Crystal; Space group; Functional; Atomic volume [Å^3/atom]
Al3Cu2; P-3m1; TM; 14.3